{"formula": "Mg/Si co-doped zinc-blende Al₀.₇₅Sc₀.₂₅N (4.17% Mg and 4.17% Si, as fractions of cation sites)", "case": "zero stress, one Al₃₂Sc₁₂Si₂Mg₂N₄₈ special quasirandom structure (SQS)", "xc": "r2SCAN+rVV10", "ECN of Al": 4.0, "average length of bonds to Al [Å]": 1.907, "ECN of Sc": 4.0, "average length of bonds to Sc [Å]": 2.060, "ECN of Mg": 4.0, "average length of bonds to Mg [Å]": 2.042}
{"formula": "layered hexagonal AlN with its layers held flat and As on 8.33% of the anion sites", "case": "Al₄₈N₄₄As₄ supercell, zero stress", "xc": "r2SCAN+rVV10", "ECN of Al": 4.4, "average length of bonds to Al [Å]": 1.964, "ECN of N": 4.7, "average length of bonds to N [Å]": 1.961, "ECN of As": 4.7, "average length of bonds to As [Å]": 2.367}
{"formula": "AlN in the flat-layer P6_3/mmc-type hexagonal structure (planarity imposed), with Ca on 12.5% and Sn on 12.5% of cation sites", "case": "zero stress, one Al₃₆Ca₆Sn₆N₄₈ special quasirandom structure (SQS)", "xc": "r2SCAN+rVV10", "ECN of Al": 4.3, "average length of bonds to Al [Å]": 1.958, "ECN of Sn": 4.7, "average length of bonds to Sn [Å]": 2.098, "ECN of Ca": 4.9, "average length of bonds to Ca [Å]": 2.253}
{"formula": "charge-compensated Al/Ti co-doped polar orthorhombic Hf₀.₅Zr₀.₅O₂ (Pca2_1) with Al on 6.25% and Ti on 3.12% of cation sites and vacancies on 1.56% of O sites", "case": "zero stress, one Zr₁₅Hf₁₄Al₂TiO₆₃ special quasirandom structure (SQS)", "xc": "r2SCAN+rVV10", "ECN of Al": 5.0, "average length of bonds to Al [Å]": 1.906, "ECN of Hf": 6.6, "average length of bonds to Hf [Å]": 2.125, "ECN of Zr": 6.5, "average length of bonds to Zr [Å]": 2.133}